Calculated properties

Q: What does r2SCAN+rVV10//rev-vdW-DF2 give for the reaction SiCl2CH2CHCH2* → SiClCH2CHCH2* + Cl* on Co/Si-terminated CoSi(100) (remark: the same calculation in rev-vdW-DF2 missed its lab check; the slab's lower magnetic state isn't used)?
A: The forward barrier Ea,fwd, referenced to the adsorbed reactant is 0.22 eV.